Formula, Case, Functional, Remark, log10 of the forward rate coefficient in s⁻¹ at 200 °C, log10 of the forward rate coefficient in s⁻¹ at 300 °C, log10 of the forward rate coefficient in s⁻¹ at 400 °C
the reaction BH3* → BH2* + H* on Ir(111) precovered with 3.1 acac per nm², "1.61 nm² cell, acac: acetylacetonate", harmonic transition-state theory on rev-vdW-DF2, this method missed its lab check on clean surfaces' barriers; an adsorbed state may be short-lived; the layer has a lower arrangement that the search missed; the search may have missed a lower arrangement of the layer; no saddle was found on the path; further bonds break past the saddle, 10.1, 10.8, 11.2